DFT results

LiTlTiF6 in P312 by r²SCAN -> shear modulus 12.6 GPa, Young's modulus 33.3 GPa, Poisson ratio 0.32, density 4.37 g/cm³, hydrostatic bulk modulus 31.2 GPa, universal anisotropy index 1.0
NaTl2CaCl5 in Cmc21 by r2SCAN+rVV10 -> nearest neighbours (Na–Cl) 2.60 Å, nearest neighbours (Ca–Cl) 2.72 Å, nearest neighbours (Tl–Cl) 3.07 Å
Ruddlesden–Popper Ca3Mn2O7 in Cmc21 by r2SCAN+U -> largest spin moment within a sphere 2.52 μB, mean spin splitting in the top 1 eV of filled states 0.015 eV, mean spin splitting in the bottom 1 eV of empty states 0.005 eV, best other order less best altermagnet -0.1 meV per magnetic atom
Y4AlSi4 in C2/m by r²SCAN -> volume 21.0 Å³/atom
C14H9ClN4O5S in P-1 by r2SCAN+rVV10 -> formation energy -0.11 eV/atom
Mg2Si5N8 in Cc by r²SCAN -> mean Bader basin volume (Mg) 5.8 Å³, mean Bader basin volume (Si) 3.2 Å³, mean Bader basin volume (N) 17.6 Å³
BaNb2F12 in P1 by r²SCAN -> elastic constant (C45) -2.0 GPa, elastic constant (C46) 0.3 GPa, elastic constant (C56) -0.1 GPa
BiInTeO6 in P-31c by r2SCAN shifted to the HSE06 gap -> onset of direct absorption at 1 per μm 3.70 eV, theoretical onset above band gap 0.37 eV, onset of direct absorption at 10 per μm 4.07 eV, direct absorption at 589 nm 0.00 per μm, efficiency of an ideal solar cell 0.5 μm thick by direct absorption 0.5 %
Rb2Ag2HfTe4 in C222 by r2SCAN+rVV10 -> electron density of states mass 0.57 m_e, effective density of conduction states at 300 K 1.1e+19 per cm³, distance to the next conduction band 0.54 eV, hole mass 0.74 m_e, hole density of states mass 0.78 m_e, effective density of valence states at 300 K 1.7e+19 per cm³
PdO2 in Pnnm by r²SCAN -> electrons per atom (filled shells, Pd 4d) 7.8, band centre from the valence band top (filled shells, Pd 4d) -4.11 eV, electrons per atom (filled shells, O 2p) 4.8, band centre from the valence band top (filled shells, O 2p) -3.64 eV
BiC3N3H6S6 in P-1 by r2SCAN shifted to the HSE06 gap+SOC -> refractive index at 589 nm (at 49° from a) 2.30, refractive index at 589 nm (at 32° from c) 2.56, refractive index at 589 nm (at 41° from a) 2.71
CuCoS4 in P2/m by HSE06 -> theoretical band gap 0.00 eV